[r²SCAN] HfO2 (P42/nmc), (100) surface, 3.6 Å film (remark: doubtful: it includes the strain energy of another functional's geometry): γ_surf = 1.1 J/m2
[GGA-PBE] A-type La2O3(0001) surface, 18.6 Å thick film: γ_surf = 0.6 J/m2
[vdW-DF2] Ti2PBr(11-20) surface (P-6m2, no. 187), 5.1 Å thick film (remark: doubtful: it includes the strain energy of another functional's geometry): γ_surf = 0.5 J/m2
[r²SCAN] beta-Sn3N4(0001) surface, 3.5 Å thick film (remark: doubtful: it includes the strain energy of another functional's geometry): γ_surf = 1.0 J/m2
[GGA-PBE] Zr2Si (I4/mcm), (101) surface, 10.3 Å film (remark: doubtful: it includes the strain energy of another functional's geometry): γ_surf = 2.0 J/m2
[GGA-PBEsol] MoGeSi (Fdd2), (010) surface, 4.4 Å film: γ_surf = 1.9 J/m2
[GGA-PBE] Ta3CN2(010) surface (Amm2, no. 38), 4.6 Å thick film: γ_surf = 3.1 J/m2
[PET-OMat-S (machine-learned potential)] Nb2C(11-20) surface (P-3m1, no. 164), 12.5 Å thick film: γ_surf = 2.9 J/m2
[DFT-LDA] Ga6AsP2Sb3(10-10) surface (P31m, no. 157), 12.5 Å thick film (remark: doubtful: it includes the strain energy of another functional's geometry): γ_surf = 0.5 J/m2
[SevenNet-0 (machine-learned potential)] orthorhombic PdSi(100) surface, 11.1 Å thick film: γ_surf = 1.1 J/m2
[r2SCAN+D3(BJ)] LiCuS(11-20) surface (P63/mmc, no. 194), 5.8 Å thick film: γ_surf = 0.9 J/m2
[MACE-MPA-0 (machine-learned potential)] PtNiSi(110) surface (F-43m, no. 216), 7.7 Å thick film: γ_surf = 1.5 J/m2